Computed values

When the aqueous cleavage of the Si-C bond of SiF3-C≡CH (a cluster model of a low-k film, as made or after a plasma) by OH⁻ (3 further explicit waters, etchant at 1 mol/L, associative path) is calculated with ωB97M-V/SMD//B3LYP-D4 (remark: this method missed its lab check), the gas-phase electronic part of the Gibbs energy barrier at 25 °C is 56.1 kJ/mol, the continuum solvation part of the Gibbs energy barrier at 25 °C is 32.5 kJ/mol, the zero-point part of the Gibbs energy barrier at 25 °C is -6.0 kJ/mol, the thermal enthalpy part of the Gibbs energy barrier at 25 °C is -1.8 kJ/mol and the entropic (-TΔS) part of the Gibbs energy barrier at 25 °C is 3.3 kJ/mol.

We ran ωB97M-V/SMD//B3LYP-D4 on the aqueous cleavage of the Hf-O bond of Hf(OH)F2-OHf(OH)3 (a cluster model of HfO2) by water (3 further explicit waters, in pure water, hydrolysis) (remark: this method missed its lab check; the metal has fewer neighbors than in many solids, so may react far more easily than its film; the metal may hold too few waters; ωB97M-V's barriers on metals are below measured ones; forms with a further bridge, which can be much lower, were left out) and found that its gas-phase electronic part of the Gibbs energy barrier at 25 °C is 75.8 kJ/mol, its continuum solvation part of the Gibbs energy barrier at 25 °C is -14.8 kJ/mol, its zero-point part of the Gibbs energy barrier at 25 °C is -1.0 kJ/mol, its thermal enthalpy part of the Gibbs energy barrier at 25 °C is -2.8 kJ/mol and its entropic (-TΔS) part of the Gibbs energy barrier at 25 °C is 5.6 kJ/mol.

When aqueous Si-N scission of Si(NHSiH<sub>3</sub>)<sub>2</sub>(NH<sub>2</sub>)-NHSiH<sub>3</sub> (SiN cluster model) by 2 HF (3 extra explicit H2O, [preassociated etchant] = 1 M, associative mechanism) is calculated with ωB97M-V/SMD//B3LYP-D4 (remark: this method missed its lab check; ωB97M-V's Si-N barriers are far below those from measured etch rates), the gas-phase electronic part of the Gibbs energy barrier at 25 °C is 24.7 kJ/mol, the continuum solvation part of the Gibbs energy barrier at 25 °C is 17.1 kJ/mol, the zero-point part of the Gibbs energy barrier at 25 °C is -6.8 kJ/mol, the thermal enthalpy part of the Gibbs energy barrier at 25 °C is 0.1 kJ/mol and the entropic (-TΔS) part of the Gibbs energy barrier at 25 °C is -0.8 kJ/mol.

We ran ωB97M-V/SMD//B3LYP-D4 on the aqueous cleavage of the Sn-O bond of Sn(CH3)(OH)2-OSn(OH)2CH3 (a cluster model of a tin-oxo resist) by water (helped by NH3) (3 further explicit waters, etchant at 1 mol/L, hydrolysis) (remark: this method missed its lab check; the metal has fewer neighbors than in many solids, so may react far more easily than its film; the metal may hold too few waters; ωB97M-V's barriers on metals are below measured ones; forms with a further bridge, which can be much lower, were left out) and found that its gas-phase electronic part of the Gibbs energy barrier at 25 °C is 31.0 kJ/mol, its continuum solvation part of the Gibbs energy barrier at 25 °C is 5.6 kJ/mol, its zero-point part of the Gibbs energy barrier at 25 °C is -4.8 kJ/mol, its thermal enthalpy part of the Gibbs energy barrier at 25 °C is -1.7 kJ/mol and its entropic (-TΔS) part of the Gibbs energy barrier at 25 °C is 3.3 kJ/mol.

We ran ωB97M-V/SMD//B3LYP-D4 on the wet-etch step in which HF and H<sub>3</sub>O⁺ in water jointly break the Ge-Si bond of the SiGe cluster model GeH<sub>2</sub>(SiH<sub>3</sub>)-SiH<sub>3</sub> (+3 explicit H2O, [etchant] = 1 mol/L, preassociated, dissociative) (remark: this method missed its lab check; ωB97M-V's barriers for Ge and SiGe are far above those from measured etch rates) and found that its gas-phase electronic part of the Gibbs energy barrier at 25 °C is 90.2 kJ/mol, its continuum solvation part of the Gibbs energy barrier at 25 °C is 49.2 kJ/mol, its zero-point part of the Gibbs energy barrier at 25 °C is -1.0 kJ/mol, its thermal enthalpy part of the Gibbs energy barrier at 25 °C is 3.7 kJ/mol and its entropic (-TΔS) part of the Gibbs energy barrier at 25 °C is 44.9 kJ/mol.

When Y–O bond cleavage in Y(OH)F(H<sub>2</sub>O)-OY(OH)<sub>2</sub>(H<sub>2</sub>O) (a cluster model of Y<sub>2</sub>O<sub>3</sub>) by HF<sub>2</sub>⁻ in aqueous solution (1 M etchant, 3 more waters treated explicitly, bond from the metal to the incoming group forms first) is calculated with ωB97M-V/SMD//B3LYP-D4 (remark: this method missed its lab check; the metal has fewer neighbors than in many solids, so may react far more easily than its film; the metal may hold too few waters; ωB97M-V's barriers on metals are below measured ones; forms with a further bridge, which can be much lower, were left out), the gas-phase electronic part of the Gibbs energy barrier at 25 °C is 116.1 kJ/mol, the continuum solvation part of the Gibbs energy barrier at 25 °C is -56.6 kJ/mol, the zero-point part of the Gibbs energy barrier at 25 °C is -9.0 kJ/mol, the thermal enthalpy part of the Gibbs energy barrier at 25 °C is 1.5 kJ/mol and the entropic (-TΔS) part of the Gibbs energy barrier at 25 °C is -3.3 kJ/mol.

When the aqueous cleavage of the Ge-Si bond of Ge(SiH3)2(OH)-SiH3 (a cluster model of SiGe) by HF with H3O⁺ (3 further explicit waters, etchant at 1 mol/L, its parts already together, direct path with no adduct) is calculated with ωB97M-V/SMD//B3LYP-D4 (remark: this method missed its lab check; ωB97M-V's barriers for Ge and SiGe are far above those from measured etch rates), the gas-phase electronic part of the Gibbs energy barrier at 25 °C is 100.4 kJ/mol, the continuum solvation part of the Gibbs energy barrier at 25 °C is 10.9 kJ/mol, the zero-point part of the Gibbs energy barrier at 25 °C is -1.3 kJ/mol, the thermal enthalpy part of the Gibbs energy barrier at 25 °C is 2.4 kJ/mol and the entropic (-TΔS) part of the Gibbs energy barrier at 25 °C is 50.6 kJ/mol.

When the aqueous cleavage of the In-N bond of In(OH)2(H2O)-NHIn(OH)2(H2O) (a cluster model of InN) by acid hydrolysis with H3O⁺ (3 further explicit waters, etchant at 1 mol/L, hydrolysis) is calculated with ωB97M-V/SMD//B3LYP-D4 (remark: this method missed its lab check; the metal has fewer neighbors than in many solids, so may react far more easily than its film; the metal may hold too few waters; ωB97M-V's barriers on metals are below measured ones; forms with a further bridge, which can be much lower, were left out), the gas-phase electronic part of the Gibbs energy barrier at 25 °C is 92.8 kJ/mol, the continuum solvation part of the Gibbs energy barrier at 25 °C is -7.3 kJ/mol, the zero-point part of the Gibbs energy barrier at 25 °C is -5.5 kJ/mol, the thermal enthalpy part of the Gibbs energy barrier at 25 °C is 1.0 kJ/mol and the entropic (-TΔS) part of the Gibbs energy barrier at 25 °C is -2.8 kJ/mol.

We ran ωB97M-V/SMD//B3LYP-D4 on Si–O bond cleavage in SiF<sub>3</sub>-OGa(OH)<sub>2</sub>(H<sub>2</sub>O) (gallium silicate cluster model) by HF in aqueous solution (3 additional explicit water molecules, 1 M etchant, associative mechanism) (remark: this method missed its lab check; the metal has fewer neighbors than in many solids, so may react far more easily than its film; the metal may hold too few waters; forms with a further bridge, which can be much lower, were left out) and found that its gas-phase electronic part of the Gibbs energy barrier at 25 °C is -66.6 kJ/mol, its continuum solvation part of the Gibbs energy barrier at 25 °C is 95.8 kJ/mol, its zero-point part of the Gibbs energy barrier at 25 °C is 3.2 kJ/mol, its thermal enthalpy part of the Gibbs energy barrier at 25 °C is -2.9 kJ/mol and its entropic (-TΔS) part of the Gibbs energy barrier at 25 °C is 4.9 kJ/mol.